First-principles data

compound & space group & system & method & remark & ballistic Landauer conductance per unit width at μ − E$_{F}$ = -0.2 eV [G₀/nm] & ballistic Landauer conductance per unit width at μ − E$_{F}$ = -0.1 eV [G₀/nm] & ballistic Landauer conductance per unit width at μ − E$_{F}$ = +0.1 eV [G₀/nm] & ballistic Landauer conductance per unit width at μ − E$_{F}$ = +0.2 eV [G₀/nm] \\
\hline
NbAs & I41md & free-standing 1.18 nm thick (001) film, 8 atomic layers, unlike faces with the top one Nb-terminated, with 8.3 F atoms/nm² adsorbed in an ordered layer on the top face, 300 K, current along the more conductive in-plane <100> axis & PBEsol + non-self-consistent spin-orbit coupling on rescaled r²SCAN geometries & not checked against measurements & 8.86 & 8.66 & 5.55 & 3.69 \\